First-principles data

Within PBE+D3(BJ), a freestanding sheet of ordered Zr₀.₅Ti₀.₅Br (two monolayers stacked with a 180° twist, bromine above titanium) (remark: doubtful) is found to have a WF of 4.11 eV. A freestanding sheet of carbon was studied in r2SCAN+rVV10 (remark: doubtful), where its WF equals 4.28 eV. Within r2SCAN+D3(BJ), a sheet of ZnIn2S4 (two layers, turned 180°, S over a deeper S) (remark: doubtful) is found to have a WF of 7.13 eV. Within rev-vdW-DF2, a freestanding sheet of B₂CTe (remark: doubtful) is found to have a WF of 3.19 eV. A freestanding sheet of ordered PtS₀.₅Te₀.₅ (2L, parallel, top-layer S over bottom-layer Te) was studied in PBE+D3(BJ) (remark: doubtful), where its WF equals 4.59 eV. A freestanding sheet of TiSSe (2L, parallel, top-layer Se over bottom-layer Ti) was studied in r2SCAN meta-GGA (remark: doubtful), where its WF equals 5.63 eV. A freestanding sheet of NbSSe (two monolayers stacked with a 180° twist, selenium above sulfur) was studied in DFT-LDA (remark: doubtful), where its WF equals 6.06 eV. A freestanding sheet of tantalum disulfide (double layer, 180° relative rotation, S facing a hollow of the other layer) was studied in r2SCAN meta-GGA, where its WF equals 6.08 eV. Within DFT-LDA, a freestanding sheet of In₂GaSe₄ (two monolayers stacked with a 180° twist, selenium above indium) (remark: doubtful) is found to have a WF of 4.49 eV. A freestanding sheet of WSTe (2L, parallel, top-layer S over bottom-layer Te) was studied in DFT (PBE) (remark: doubtful), where its WF equals 3.06 eV. A sheet of VS2 (two layers, turned 180°, S over S) was studied in r2SCAN meta-GGA, where its WF equals 5.59 eV. A freestanding sheet of GeSb₂Se₄ (2L, parallel, top-layer Se over bottom-layer Sb) was studied in DFT-LDA (remark: doubtful), where its WF equals 4.81 eV. A freestanding sheet of TlGaSeTe (double layer, 180° relative rotation, Te facing a hollow of the other layer) was studied in PBE+D3 (remark: doubtful), where its WF equals 4.49 eV. Within DFT (PBE), a sheet of ZrTe2 (two layers, turned 180°, Te over Te) is found to have a WF of 4.77 eV. A sheet of GeSe2 (two layers, parallel, Se over Se) was studied in DFT-LDA, where its WF equals 5.80 eV. Within PBEsol+D3, a freestanding sheet of SbGaSe₂Te (two monolayers stacked with a 180° twist, selenium above antimony) (remark: doubtful) is found to have a WF of 4.07 eV. A sheet of GeGaSbTe4 (two layers, turned 180°, Te over Ga) was studied in rVV10 (remark: doubtful), where its WF equals 5.02 eV. A freestanding sheet of indium(III) telluride (untwisted bilayer, Te over a subsurface Te site of the other layer) was studied in PBE+D3(BJ), where its WF equals 5.19 eV. Within rev-vdW-DF2, a freestanding sheet of HgGeSe₂ (double layer, 180° relative rotation, Se facing a hollow of the other layer) (remark: doubtful) is found to have a WF of 5.75 eV. Within DFT (PBE), a freestanding sheet of SnSeTe (2L, θ = 180°, Te atop Te) (remark: doubtful) is found to have a WF of 5.53 eV. Within PBE+D3(BJ), a freestanding sheet of GeScSbSe₄ (2L, θ = 180°, Se atop Se) (remark: doubtful) is found to have a WF of 4.87 eV. Within vdW-DF-cx, a freestanding sheet of titanium disulfide is found to have a WF of 5.81 eV. Within DFT-LDA, a freestanding sheet of niobium diselenide (double layer, 180° relative rotation, Se facing a hollow of the other layer) is found to have a WF of 5.83 eV. A freestanding sheet of zinc thioaluminate was studied in r2SCAN meta-GGA (remark: doubtful), where its WF equals 3.06 eV. A freestanding sheet of Cd₂AsBr (two monolayers stacked with a 180° twist, cadmium above bromine) was studied in PBE+D3(BJ) (remark: doubtful), where its WF equals 4.51 eV. A sheet of TaSSe was studied in rev-vdW-DF2 (remark: doubtful), where its WF equals 5.83 eV. A freestanding sheet of ZrSeTe (two monolayers stacked with a 180° twist, selenium above zirconium) was studied in PBE+D3(BJ) (remark: doubtful), where its WF equals 4.89 eV. Within PBE+D3(BJ), a freestanding sheet of HfSTe (2L, θ = 180°, Te atop Te) (remark: doubtful) is found to have a WF of 4.76 eV. Within PBE+D3(BJ), a freestanding sheet of Ge₂P₂Te (2L, θ = 180°, P atop P) is found to have a WF of 4.84 eV. Within rev-vdW-DF2, a freestanding sheet of titanium diselenide (2L, parallel, top-layer Se over bottom-layer Ti) is found to have a WF of 5.52 eV. Within PBE+D3(BJ), a freestanding sheet of GeSSe (2L, θ = 180°, Se atop Se) is found to have a WF of 5.98 eV. Within rev-vdW-DF2, a sheet of MgSiS3 (two layers, parallel, S over Si) (remark: doubtful) is found to have a WF of 5.13 eV.